{"compound": "B2SbAs", "space_group": "#115", "method": "TASK", "calculated minimum direct energy gap [eV]": 1.187}